First-principles data

Task: estimate the DFT-HSE06 result for Ba4PtSI2 (space group P2/m).
Answer: density of states N(E) averaged over approximately E_F ± 0.2 eV 0.409 states/eV per atom

Q: What does vdW-DF2 give for Cs2InH5 (space group P4/mmm, tetragonal)?
A: The effective mass of electrons is 0.43 mₑ.

Task: estimate the DFT-r2SCAN result for Ru6Ga5Sn (space group Cmmm, orthorhombic).
Answer: volume 14.0 Å^3/atom

Q: What does rev-vdW-DF2 give for InCuBi2O2S2 (space group P-4m2, tetragonal)?
A: The calculated E_g is 0.00 eV.